TiI4* → TiI3* + I* over Al-terminated Al3Ti(110) in the presence of 5.7 C2H5 per nm², surface cell area 1.4 nm² / rev-vdW-DF2 (remark: the saddle has no imaginary mode on a rigid slab; the program warned about an electronic state; the layer rearranges into a higher form than its reference, and a lower one may exist) / TS Ti···I distance (bond cleavage): 3.76 Å / zero-point energy correction to the forward activation energy: -0.01 eV